First-principles data

According to ωB97M-V//ωB97X-D3(BJ), ScCl⁻ formation by gas-phase elimination of atomic O from ScOCl⁻ (remark: not checked against measurements) has a dissociation energy at 0 K of 7.05 eV. At the r²SCAN level, a freestanding 1.71-nm-thick (001)-oriented thin film of TaP (tantalum phosphide) [I4_1md, #109] (12-atomic-layer slab, asymmetrically terminated, topmost layer Ta) (remark: magnetic here, unlike the bulk, perhaps spuriously; functionals differ widely on its moments) shows a density of states at the Fermi level of 0.345 states/(eV atom). At the HSE06 on r2SCAN geometries level, an In atom (with a share of the trapped electrons; neighbours O at 2.11, 2.20 and 2.37 Å; nearest metal Zn at 2.81 Å; 2.67 Å from the defect) at an O vacancy holding one H (charge -1; as H on metal; the missing O was bonded to 1 In, 1 Ga and 1 Zn; nearest metals Zn at 1.6 Å, Ga at 2.1 Å, In at 2.7 Å, In at 3.6 Å and In at 3.7 Å) in InGaZnO4 (amorphous, low density, 5.24 g/cm³) (remark: such values missed their lab check, which had only other elements; a learned potential made the glass; metals trap two of the electrons, and in HSE06 such forms are almost never as stable as charge +1; includes a lasting rearrangement of the glass) shows a quadrupole coupling C_Q of ¹¹⁵In of -358 MHz and a field-gradient asymmetry η of 0.65. At the ωB97X-D3(BJ) level, the transition state of the gas-phase silylation Ir(acac)(cod) + Si2H6 → Ir(SiH3)(cod) + SiH3OC(CH3)(CHC(CH3)(O)) (singlet path, step 2 of 2; acac: acetylacetonate, cod: 1,5-cyclooctadiene) shows a Ir-O distance (bond that the reaction breaks) of 2.23 Å, a Ir-O Mayer bond order (bond that the reaction breaks) of 0.36, a Si-Si distance (bond that the reaction breaks) of 3.22 Å, a Si-Si Mayer bond order (bond that the reaction breaks) of 0.07, a Ir-Si distance (bond that the reaction forms) of 2.35 Å and a Ir-Si Mayer bond order (bond that the reaction forms) of 0.96. At the PBE0-D3(BJ)//ωB97X-D3(BJ) level, the gas-phase dissociative electron attachment e⁻ + AlMeBr → AlBr + CH3⁻ (remark: not checked against measurements) shows a thermochemical threshold energy at 0 K of 1.65 eV. According to optB88-vdW//rev-vdW-DF2, the reaction CH3CH2CH2CH2* → CH3CH2CH2CH* + H* on Al/Ir-terminated IrAl(110) (remark: the same calculation in rev-vdW-DF2 missed its lab check) has an activation barrier from the adsorbed reactant of 0.68 eV. According to CCSD(T)//ωB97X-D3(BJ), the gas-phase reaction Co(CH2CHCH2)(CO)3 + HCOOH → Co(HCOO)(CO)3 + CH3CHCH2 (remark: the same calculation in ωB97M-V missed its lab check on transition metals' reaction enthalpies; a large T1 diagnostic) has a reaction enthalpy at 298 K of 37.3 kJ/mol. At the LDA level, Mg-doped polar orthorhombic Hf0.5Zr0.5O2 (Pca2₁) with Mg on 3.12% of cation sites and charge-compensating vacancies on 1.56% of O sites ((111)-oriented film, ε = +2% (biaxial), one Zr16Hf15MgO63 special quasirandom structure, monodomain, x1 along the long cell axis, x3 along P referenced to fluorite) (remark: not checked against measurements) shows an elastic constant C44 of 73 GPa, an elastic constant C55 of 68 GPa and an elastic constant C66 of 105 GPa. At the r2SCAN-D4//ωB97X-D3(BJ) level, gaseous RhOF2 (name: difluorooxorhodium) (remark: not checked against measurements) shows a vertical ionization energy of 11.14 eV, a vertical electron affinity of 2.11 eV and an adiabatic electron affinity of 2.92 eV. According to RPBE//rev-vdW-DF2, CH3CHCH3* decomposition to CH3CCH3* + H* on the Si termination of C49-TiSi2(021) in the a < c < b cell setting (remark: the saddle has no imaginary mode on a rigid slab) has an activation barrier from the adsorbed reactant of 1.18 eV. At the HSE06 level, a substitutional nitrogen impurity (N_O) in an amorphous oxide of In and Ga in the atomic ratio 1:1 (3-site mean, nearest neighbours of the replaced O: 2 In, 1 Ga) (remark: a learned potential made the glass; not checked against measurements, and a related check on crystals missed) shows a reaction energy of filling the O vacancy (negative if favourable) (from ½N2, charge +2 when empty and -1 when filled, Fermi level at the conduction band minimum) of 0.39 eV. At the transition-state theory on HSE06-D3(BJ)//r2SCAN+rVV10 level, the reaction Si3H8 → SiH2(SiH3)* + SiH3* (opening one of the surface's Si-O bonds) on dried amorphous SiO2, with strained, exposed Si and 1.4 free OH per nm² (1.45 nm² cell, gas at 10 Pa) (remark: r2SCAN+rVV10 missed its lab check on sticking probabilities; one patch of a glass that a learned potential made; the slab has a lower form; with estimated vibrations) shows a log10 of the net rate per site in s⁻¹, ignoring competing reactions (150 °C) of -7.7, a log10 of the net rate per site in s⁻¹, ignoring competing reactions (250 °C) of -6.5, a log10 of the net rate per site in s⁻¹, ignoring competing reactions (350 °C) of -5.7 and a log10 of the net rate per site in s⁻¹, ignoring competing reactions (450 °C) of -5.2. According to LAK ΔSCF on r2SCAN geometries, an O atom (bonded to 2 Al at 1.76 to 1.79 Å and 1 Ti at 2.18 Å; 2.1 Å into the amorphous Al2O3 from the electrode's outer plane) in a stack of amorphous Al2O3 layer between (001)-oriented TiN electrodes (remark: atoms' shifts narrowly missed their lab check; one small model of the interface; the stack has a lower, rebuilt form; the oxide's binding energies are probably too high) has a core-level O 1s binding energy (from the Fermi level, calibrated to one measured line) of 531.28 eV. According to optB88-vdW//r2SCAN+rVV10, the reaction HfCl4 → HfCl3* + Cl* at a full inhibitor layer of trimethoxy(propyl)silane (bound by Si(nPr)(OMe)3 → SiC6H15O3* + ½ H2; 1.9 per nm²), less one molecule per cell, on clean ruthenium (0001) surface (slab cell with a surface area of 1.57 nm²) (remark: not checked against measurements) has a transition-state energy (relative to the separated reactants) of -2.50 eV, an activation barrier (from the adsorbed state) of 0.33 eV, a shift of the transition-state energy by the inhibitor (inhibited less uninhibited surface, each at its best site) of -0.26 eV and a reaction energy (from the separated reactants to the adsorbed products) of -2.54 eV. At the r²SCAN level, an In atom (neighbours O at 2.07, 2.13, 2.19, 2.20 and 2.25 Å; H at 1.85 Å; nearest metal In at 3.13 Å; 1.85 Å from the defect) at interstitial H (charge -1; as H on metal; nearest metals In at 1.9 Å, Ga at 2.4 Å, In at 2.6 Å, Ga at 2.9 Å and In at 3.0 Å) in amorphous In-Ga oxide (In:Ga = 2:1) (remark: such values missed their lab check, which had only other elements; a learned potential made the glass; usually not the lowest form at this charge) shows a quadrupole coupling C_Q of ¹¹⁵In of -121 MHz and a field-gradient asymmetry η of 0.53. According to r2SCAN+rVV10 + transition-state theory with a kT/h prefactor, an O vacancy near the interface of amorphous SiO2 on monolayer MoS2 (2.5 Å into the amorphous SiO2 from interface 1, total charge 0, reaction: Si-Si + HF → Si-F + H-Si) (remark: one path at one site in one model; not checked against measurements) has a log10 of the zero-point-corrected forward rate per second (at 125 °C) of 2.7, a log10 of the zero-point-corrected forward rate per second (at 400 °C) of 7.1, a log10 of the zero-point-corrected reverse rate per second (at 125 °C) of -32.9 and a log10 of the zero-point-corrected reverse rate per second (at 400 °C) of -14.0. At the optB88-vdW//r2SCAN+rVV10 level, the reaction AlMe3 → AlMe2* + Me* (AlMe3 = trimethylaluminium) at a full inhibitor layer of butanethiol (bound by BuSH → C4H9* + S* + ½ H2; 2.7 per nm²) on clean tungsten (110) surface (slab cell with a surface area of 1.48 nm²) (remark: not checked against measurements; the inhibitors move aside, over an unknown barrier; the top may be a constrained point on the way into the layer) shows a transition-state energy (relative to the separated reactants) of -0.21 eV. According to HSE06, wz-GaN:Mg,Nb with 25% Mg and 12.5% Nb as percentages of all cation sites (σ = 0, single SQS configuration, Ga30Mg12Nb6N48) (remark: not checked against measurements) has a longitudinal sound speed along c at open circuit of 7.24 km/s. According to r²SCAN, an In atom (bonded to 6 O; 3.62 Å from the defect) at interstitial H (charge -1; as H on metal; nearest metals Zn at 1.7 Å, In at 1.8 Å, Zn at 2.6 Å, Zn at 3.1 Å and Ga at 3.2 Å) in amorphous indium gallium zinc oxide with an atomic ratio of In:Ga:Zn = 5:1:3 (remark: not checked against measurements; a learned potential made the glass; usually not the lowest form at this charge; without the cell's charged background, about 0.2 eV higher per unit of positive charge; with the core hole its sign may differ) has an initial-state In 1s binding-energy shift (relative to its element's mean in the defect-free film) of -0.45 eV and an initial-state In 1s binding-energy shift (relative to the same atom without the defect) of -0.17 eV. According to rev-vdW-DF2//r2SCAN+rVV10, the reaction AsHC(CH3)3* → AsH2* + CH2C(CH3)2(g) (β-hydride elimination; the group's β H atom goes to the As atom that bore the alkyl) at the two atoms of one dimer (Ge-AsHC(CH3)3 and Ge-H) on otherwise H-covered Si(001)-2×1, with its top layer of Ge (2.36 nm² cell) (remark: not checked against measurements) has a reaction energy (to the separated products) of 1.08 eV, a reaction energy (to the adsorbed products, before desorption) of 0.90 eV and a desorption energy of the gaseous product of 0.17 eV. According to PBE0-D3(BJ)//ωB97X-D3(BJ), the gas-phase dissociation PtI4 → PtI3 + I (remark: not checked against measurements) has a bond dissociation energy at 0 K of 1.25 eV. According to harmonic transition-state theory on r2SCAN+rVV10//rev-vdW-DF2, the elementary step HCHO* + * → HCO* + H* on tetragonal MoSi2(112) with Si termination (remark: the same calculation in rev-vdW-DF2 missed its lab check on barriers) has a log10 of the forward rate constant in s⁻¹ (200 °C) of 1.4, a log10 of the forward rate constant in s⁻¹ (300 °C) of 3.5, a log10 of the forward rate constant in s⁻¹ (400 °C) of 4.9, a log10 of the backward rate constant in s⁻¹ (300 °C, per site at unit coverages) of 4.4 and a log10 of the reaction probability per collision from the gas (300 °C) of 0.0. According to LDA, germanium-doped Hf0.5Zr0.5O2, antipolar orthorhombic phase (Pbca), dopant concentration 6.25% of cation sites (film constrained in plane to the (111) net of the polar phase, biaxially strained by 0%, own lowest-energy orientation, alloy modeled by one Hf15Zr15Ge2O64 SQS) (remark: not checked against measurements) has an energy relative to the polar Pca21 film of 5.7 meV per formula unit. According to HSE06-D3(BJ)//r2SCAN+rVV10, bis(ethylcyclopentadienyl)ruthenium adsorbed on a full inhibitor layer of butylphosphonic acid (bound by BuPO3H2 + OH* → PC4H10O3* + H2O; 1.4 per nm²) on amorphous WO3 with 4.1 OH per nm² (a model of tungsten's native oxide) (1.46 nm² cell) (remark: not checked against measurements; its electronic state is in doubt; one patch of a glass that a learned potential made) has a molecular adsorption energy (negative if bound) of -1.04 eV.